With r2SCAN, we obtain for SnPO5H (P-1) a first-neighbor distance r(H–O) of 0.98 Å, a first-neighbor distance r(P–O) of 1.53 Å and a first-neighbor distance r(Sn–O) of 2.02 Å.

Calculations on Mo2CaSrO8 (I-4m2) with r2SCAN yield a magnitude of the Ca quadrupole coupling constant of 1.66 MHz and a highest zero-field quadrupole resonance frequency of the Ca nuclei of 0.356 MHz.

Calculations on SnPt2MgBa (I-4m2) with r2SCAN yield an unscreened plasma energy of the conduction electrons of 4.72 eV, an unscreened plasma energy (minimum over polarisation directions) of 3.86 eV, a lowest plasmon frequency of 11.36 eV, a LSPR quality factor −ε′/ε″ (λ = 633 nm) of 0.56, a total solar absorptance of an opaque surface of 40 % and a light transmittance τv of a 10 nm layer of 44 %.

Calculations on GaNaCs2P2 (Ibam) with r²SCAN + SOC yield a magnitude of the valence-band spin splitting of 0.00 meV, a coefficient α of the SOC-induced valence-band spin splitting of 0.00 eV Å, a conduction-band spin splitting Δc of 0.00 meV and a linear spin-splitting coefficient of the conduction band of 0.00 eV Å.

With r2SCAN, we obtain for Ni4CoZr (F-43m) a Zr 4d orbital occupancy per atom of 3.3, a DOS-weighted average of E − EF over occupied Zr 4d states of -2.77 eV, a Co 3d orbital occupancy per atom of 7.7, a DOS-weighted average of E − EF over occupied Co 3d states of -2.13 eV, a Ni 3d orbital occupancy per atom of 8.8 and a DOS-weighted average of E − EF over occupied Ni 3d states of -2.11 eV.

Calculations on CoNiPt2 (Pmmm) with r2SCAN yield a ρλ along the worst axis of 10.2 ×10⁻¹⁶ Ω m² and a current spin polarisation P of 42 %.

With r2SCAN, we obtain for Hf3NbRh2 (P4/mmm) a Hf 5d orbital occupancy per atom of 2.9, a DOS-weighted average of E − EF over occupied Hf 5d states of -2.53 eV, a Nb 4d orbital occupancy per atom of 4.4, a DOS-weighted average of E − EF over occupied Nb 4d states of -1.60 eV, a Rh 4d orbital occupancy per atom of 8.3 and a DOS-weighted average of E − EF over occupied Rh 4d states of -3.30 eV.

With r²SCAN+rVV10, we obtain for YCa6Se8 (Fm-3m) a N_3d(EF) of Ca in states/(eV·Ca atom) of 0.060, a N_4d(EF) of Y in states/(eV·Y atom) of 0.037 and a N_4p(EF) of Se in states/(eV·Se atom) of 0.84.

With r2SCAN, we obtain for ZnHf4GeC2 (P-6m2) a theoretical energy band gap of 0.0 eV.

Calculations on Sn2Ni4MnCr (R-3m) with r2SCAN yield a volume-normalized absorption cross section of a small nanosphere in water (400–700 nm) of 19 μm²/μm³ and a volume-normalized absorption cross section of a small nanosphere in water (700–1350 nm) of 8.2 μm²/μm³.

Calculations on Ni5O8 (Imm2) with r²SCAN+U shifted to the HSE06 gap yield a long-wavelength refractive index of 2.81, an optical dielectric constant of 7.90, a n(589 nm) of 3.44, a Δn (long-wavelength limit) of 0.255, an optical anisotropy Δn (589 nm) of 0.812 and a direct absorption edge (α = 1 μm⁻¹) of 1.92 eV.

With r²SCAN+rVV10, we obtain for MoKCsSe4 (P21/m) an average volume per atom of 33 Å³ per atom.